DFT results

We ran LAK on r2SCAN geometries on an H on metal at interstitial H (charge -1) in non-crystalline In-Ga oxide of metal composition In:Ga = 1:1 (remark: such values missed their lab check, which had only other elements; a learned potential made the glass; some sites include a lasting rearrangement of the glass; most sites probably have a lower form) and found that its avg. absolute ²H QCC (C_Q, 32 sites) is 0.072 MHz, its lowest absolute value of C_Q(²H) across 32 sites is 0.033 MHz, its ²H C_Q magnitude (max. of 32 sites) is 0.109 MHz, its 1σ variation over 32 sites in the unsigned ²H NMR quadrupolar coupling C_Q is 0.022 MHz, its ⟨abs(C_Q)⟩ of ²H over 3 sites bonded to 2 Ga is 0.074 MHz and its ⟨abs(C_Q)⟩ of ²H over 4 sites bonded to 1 In is 0.059 MHz. When an H on metal at interstitial H (charge -1) in amorphous InGaZnO_x (In/Ga/Zn molar ratio 2/3/1) is calculated with DFT (r2SCAN) (remark: such values missed their lab check, which had only other elements; a learned potential made the glass; some sites aren't minima in HSE06; some sites include a lasting rearrangement of the glass; most sites probably have a lower form), the ⟨abs(C_Q)⟩ of ²H over 6 sites bonded to 2 In is 0.055 MHz and the average absolute quadrupolar coupling constant C_Q of H-2, 9 sites bonded to 1 In and 1 Ga is 0.062 MHz.